Simulation summary

clean molybdenum (110) versus OH-terminated amorphous SiO2 (4.1 OH/nm²), initial uptake of HfCl4 after the inhibitor acetic acid (100 Pa; a full layer wherever it stays), p_precursor = 10 Pa by transition-state theory on rev-vdW-DF2//r2SCAN+rVV10 (no better than guessing on published processes) (remark: this method missed its lab check on sticking probabilities; first steps on ideal surfaces, not a film's selectivity; one patch of a glass that a learned potential made; the slab has a lower form; this approach missed its lab check on selectivity; uptake on SiO2 may be too low) -> log10 of the uptake rate on Mo(110) over that on SiO2 (150 °C) 5.4